Calculated properties

Compound & Space group & System & Method & Remark & Result \\
\hline
Ti substituting for Si at the coincidence interface of tetragonal MoSi2(110) with Ti-terminated TiN(111) & - & most stable site, one solute atom per 0.71 nm², matched at 4:9 surface cells, rotated by 0.1°, TiN strained by 0.9% and 0.6% & r2SCAN meta-GGA & an idealized interface, with no sites tried inside the TiN & distance between the titanium solute and its closest silicon neighbor 2.62 Å; distance between the titanium solute and its closest molybdenum neighbor 2.63 Å; minimum Ti-Ti distance from the solute 2.84 Å; Bader charge on the Ti solute atom 1.08 e; μ$_{Hirshfeld}$(Ti solute) 0.00 μB; volume of the Voronoi polyhedron around the Ti solute 14.7 Å3 \\
Al1 Ga3 P4 & P-43m & point defect Ag$_\text{Ga}$, an ordered alloy & DD-RSH-CAM & - & FWHM at 300 K of the luminescence from electron capture by a centre of charge -1 0.24 eV \\
monoclinic hafnia & - & W$_\text{Hf}$-Ba$_\text{Hf}$ pair, charge +1, spin 1/2, about C1 symmetry, nucleus: Hf with 7 O at 2.00 to 2.79 Å, 2.79 Å from the atom with the most spin & r2SCAN on HSE06 geometries & a lower, rearranged state exists & Voronoi atomic spin population ρ -0.008 electrons \\
amorphous InGaZnO_x (In/Ga/Zn molar ratio 5/1/6) & - & In atom (bonded to 5 O; 3.96 Å from the defect) at interstitial H (charge +1; as a hydroxyl; nearest metals Zn at 2.4 Å, Zn at 2.4 Å, In at 2.6 Å, Ga at 2.7 Å and In at 2.9 Å) & HSE06 on r2SCAN geometries & such values missed their lab check, which had only other elements; a learned potential made the glass & QCC C_Q for In-115 144 MHz \\